When the (100) surface of monoclinic InZrF7 in P2_1/c is calculated with DFT-r2SCAN, the surface energy is 0.5 J m-2.

When the (221) surface of YNi4Si in Cmmm (no spin) is calculated with DFT-r2SCAN, the surface energy is 2.0 J m-2.

When the (10-13) surface of hexagonal TbBeP in P6_3/mmc is calculated with DFT-r2SCAN, the surface energy is 1.5 J m-2.

When the (12-32) surface of rhombohedral Cs11TlBi4O12 in R3 is calculated with DFT-r2SCAN, the surface energy is 0.3 J m-2.

We ran DFT-r2SCAN on the (310) surface of orthorhombic Ta5Ag in Cmmm and found that its surface energy is 2.4 J m-2.

When the (001) surface of orthorhombic ZrBi2 in Pnma is calculated with DFT-r2SCAN, the surface energy is 0.7 J m-2.

When the (10-10) surface of hexagonal ScHfN2 in P6_3/mmc is calculated with DFT-r2SCAN, the surface energy is 1.8 J m-2.

When the (114) surface of V5B6 in I41/amd is calculated with DFT-r2SCAN, the surface energy is 3.3 J m-2.

When the (100) surface of tetragonal MgSc2SnN4 in I4/mmm is calculated with DFT-r2SCAN, the surface energy is 1.2 J m-2.

We ran DFT-r2SCAN on the (01-15) surface of rhombohedral Cd2Al2C in R-3m and found that its surface energy is 0.8 J m-2.

We ran r2SCAN+rVV10 on the (10-12) surface of BaCuSi in P63/mmc and found that its surface energy is 0.8 J m-2.

We ran DFT-PBEsol on the (11-1) surface of monoclinic Nb6O in C2/m and found that its surface energy is 2.5 J m-2.